{"formula": "wurtzite BN, 180° domain wall, (31-40) wall plane", "case": "kinked IDB*, kink spacing 3½ cells, migrating by kink motion, -2% biaxial strain perpendicular to the polar axis", "xc": "LDA on r2SCAN+rVV10 geometries", "remark": "not checked against measurements", "wall energy [mJ/m²]": 1054.7, "Peierls energy barrier for one-step translation of the whole domain wall [mJ/m²]": 506.3}
{"formula": "wurtzite Zn0.917Mg0.083O, 180° domain wall, (11-20) wall plane", "case": "(11-20) armchair IDB, one 240-site random-alloy cell", "xc": "LDA on r2SCAN+rVV10 geometries", "remark": "not checked against measurements", "wall energy [mJ/m²]": 215, "mean areal energy barrier for flat-wall motion over one step [mJ/m²]": 143}
{"formula": "wurtzite Al0.917Yb0.083N, 180° domain wall, (11-20) wall plane", "case": "(11-20) armchair IDB, one 240-site random-alloy cell", "xc": "r2SCAN on r2SCAN+rVV10 geometries", "remark": "not checked against measurements", "wall energy [mJ/m²]": 243, "mean areal energy barrier for flat-wall motion over one step [mJ/m²]": 277}
{"formula": "wurtzite Ga0.875Sc0.125N, 180° domain wall, (11-20) wall plane", "case": "(11-20) armchair IDB, one 240-site random-alloy cell", "xc": "r2SCAN+rVV10", "remark": "not checked against measurements", "wall energy [mJ/m²]": 341, "mean areal energy barrier for flat-wall motion over one step [mJ/m²]": 275}
{"formula": "wurtzite CuBr, 180° domain wall, (11-20) wall plane", "case": "armchair domain wall between opposite polarities, -3% biaxial strain transverse to the polar axis", "xc": "r2SCAN+rVV10", "remark": "not checked against measurements; a lower form on the path isn't counted", "wall energy [mJ/m²]": -16}
{"formula": "the 180° domain wall on (110) in polar orthorhombic (Pca21) Hf0.75Zr0.25O2", "case": "with the tetragonal pattern kept and the polar layers in register, cations ordered with one Zr in each 12-atom cell", "xc": "DFT (PBEsol)", "remark": "not checked against measurements", "wall energy [mJ/m²]": 341, "Eb for whole-wall migration by one step, oxygen staying within its cation tetrahedron [mJ/m²]": 64.6, "change in polarization across the wall, with oxygen staying in its cation tetrahedron [μC/cm2]": 108.8}
{"formula": "(100) 180° domain wall in orthorhombic Pca21 Hf0.5Zr0.5O2", "case": "with the tetragonal pattern kept and the polar layers shifted by half a cell, cations ordered in planes that alternate along c, at -1% biaxial strain across the polar axis", "xc": "r2SCAN meta-GGA", "remark": "not checked against measurements", "wall energy [mJ/m²]": 441.9, "Eb for whole-wall migration by one step, oxygen staying within its cation tetrahedron [mJ/m²]": 9.5, "change in polarization across the wall, with oxygen staying in its cation tetrahedron [μC/cm2]": 110.7}
{"formula": "wurtzite SiC, 180° domain wall, (10-10) wall plane", "case": "IDB* wall with zigzag geometry", "xc": "RPA@r2SCAN on r2SCAN+rVV10 geometries", "remark": "not checked against measurements; in a short cell, with convergence untested", "wall energy [mJ/m²]": 498, "Peierls energy barrier for one-step translation of the whole domain wall [mJ/m²]": 1050.0}